First-principles data

Formula & Symmetry & System & Method & Result \\
\hline
rhombohedral Y$_5$N & R$\bar{3}$m, #166 & carbon-for-nitrogen substitution, 1 out of 4 & HSE & density of states N(E) averaged over approximately E$_F$ ± 0.4 eV 0.904 states/eV per atom \\
triclinic Bi$_3$Sb$_3$Se$_2$Te$_7$ & P1, #1 & neutral interstitial selenium, 30-site supercell, all Δμ = 0 relative to the elemental phases & rVV10 & energy of formation 1.00 eV \\